Simulation summary

r²SCAN gives ScNiIr2 (P4/mmm) an imaginary part of the interband dielectric function at 0.5 eV of 58, an imaginary part of the interband dielectric function at 0.75 eV of 65, an imaginary part of the interband dielectric function at 1 eV of 63, an imaginary part of the interband dielectric function at 1.25 eV of 48, an imaginary part of the interband dielectric function at 1.5 eV of 38 and an imaginary part of the interband dielectric function at 2 eV of 21.

r²SCAN predicts that Y3Pd2Ag3 (P-62m) has an imaginary part of the interband dielectric function at 0.5 eV of 99, an imaginary part of the interband dielectric function at 0.75 eV of 48, an imaginary part of the interband dielectric function at 1 eV of 28, an imaginary part of the interband dielectric function at 1.25 eV of 21, an imaginary part of the interband dielectric function at 1.5 eV of 16 and an imaginary part of the interband dielectric function at 2 eV of 11.

r²SCAN gives Hf3Pd12Cu (P4/mmm) an imaginary part of the interband dielectric function at 3 eV of 19 and an imaginary part of the interband dielectric function at 5 eV of 7.4.

r²SCAN predicts that Pd8Zn3As2 (Cmmm) has an imaginary part of the interband dielectric function at 3 eV of 12 and an imaginary part of the interband dielectric function at 5 eV of 5.6.

r²SCAN gives Rh2TaGe (I4/mmm) an imaginary part of the interband dielectric function at 0.5 eV of 27, an imaginary part of the interband dielectric function at 0.75 eV of 24, an imaginary part of the interband dielectric function at 1 eV of 32, an imaginary part of the interband dielectric function at 1.25 eV of 26, an imaginary part of the interband dielectric function at 1.5 eV of 24 and an imaginary part of the interband dielectric function at 2 eV of 23.

r²SCAN predicts that ordered Hf0.5Ti0.5Ru (P4/mmm) has an imaginary part of the interband dielectric function at 0.5 eV of 15, an imaginary part of the interband dielectric function at 0.75 eV of 24, an imaginary part of the interband dielectric function at 1 eV of 21, an imaginary part of the interband dielectric function at 1.25 eV of 19, an imaginary part of the interband dielectric function at 1.5 eV of 20 and an imaginary part of the interband dielectric function at 2 eV of 32.

r²SCAN predicts that Sc2PdIn (P4/mmm) has an imaginary part of the interband dielectric function at 0.5 eV of 34, an imaginary part of the interband dielectric function at 0.75 eV of 39, an imaginary part of the interband dielectric function at 1 eV of 26, an imaginary part of the interband dielectric function at 1.25 eV of 18, an imaginary part of the interband dielectric function at 1.5 eV of 18 and an imaginary part of the interband dielectric function at 2 eV of 14.

r²SCAN predicts that TaNb6Rh2 (C2/m) has an imaginary part of the interband dielectric function at 0.5 eV of 156, an imaginary part of the interband dielectric function at 0.75 eV of 98, an imaginary part of the interband dielectric function at 1 eV of 67, an imaginary part of the interband dielectric function at 1.25 eV of 55, an imaginary part of the interband dielectric function at 1.5 eV of 48 and an imaginary part of the interband dielectric function at 2 eV of 30.

r²SCAN predicts that Ta4AuC2P (P-6m2) has an imaginary part of the interband dielectric function at 0.5 eV of 38, an imaginary part of the interband dielectric function at 0.75 eV of 34, an imaginary part of the interband dielectric function at 1 eV of 43, an imaginary part of the interband dielectric function at 1.25 eV of 43, an imaginary part of the interband dielectric function at 1.5 eV of 33 and an imaginary part of the interband dielectric function at 2 eV of 21.

r²SCAN predicts that ScIr6Ga5 (Immm) has an imaginary part of the interband dielectric function at 0.5 eV of 38, an imaginary part of the interband dielectric function at 0.75 eV of 36, an imaginary part of the interband dielectric function at 1 eV of 28, an imaginary part of the interband dielectric function at 1.25 eV of 22, an imaginary part of the interband dielectric function at 1.5 eV of 18 and an imaginary part of the interband dielectric function at 2 eV of 18.

r²SCAN predicts that TaCu2Au3 (P4/mmm) has an imaginary part of the interband dielectric function at 3 eV of 11 and an imaginary part of the interband dielectric function at 5 eV of 6.6.

r2SCAN+rVV10 gives TaMo3Se2S6 (Pmm2) an imaginary part of the interband dielectric function at 0.5 eV of 12, an imaginary part of the interband dielectric function at 0.75 eV of 5.0, an imaginary part of the interband dielectric function at 1 eV of 1.5, an imaginary part of the interband dielectric function at 1.25 eV of 0.73, an imaginary part of the interband dielectric function at 1.5 eV of 0.66 and an imaginary part of the interband dielectric function at 2 eV of 3.8.

r²SCAN predicts that Cr3Rh2Ir3 (Immm) has an imaginary part of the interband dielectric function at 3 eV of 30 and an imaginary part of the interband dielectric function at 5 eV of 6.8.

r²SCAN gives La3Pd2Al7 (R-3m) an imaginary part of the interband dielectric function at 0.5 eV of 63, an imaginary part of the interband dielectric function at 0.75 eV of 42, an imaginary part of the interband dielectric function at 1 eV of 36, an imaginary part of the interband dielectric function at 1.25 eV of 28, an imaginary part of the interband dielectric function at 1.5 eV of 25 and an imaginary part of the interband dielectric function at 2 eV of 26.

r²SCAN gives Sc5Mg4Au (P4/mmm) an imaginary part of the interband dielectric function at 3 eV of 7.2 and an imaginary part of the interband dielectric function at 5 eV of 7.8.

r²SCAN predicts that BaMn2Sn2 (I4/mmm) has an imaginary part of the interband dielectric function at 0.5 eV of 16, an imaginary part of the interband dielectric function at 0.75 eV of 12, an imaginary part of the interband dielectric function at 1 eV of 12, an imaginary part of the interband dielectric function at 1.25 eV of 13, an imaginary part of the interband dielectric function at 1.5 eV of 18 and an imaginary part of the interband dielectric function at 2 eV of 19.